## GeSi₂C₂Sn in No. 44, +1.5% biaxial strain in the (010) plane, other dimensions held
DFT-LDA results
density of states within about 0.2 eV of the Fermi energy: 0.266 states/eV per atom
strain-induced change in total energy: 6.602 meV atom⁻¹
mean in-plane stress σ∥ (positive = tensile): 4.559 GPa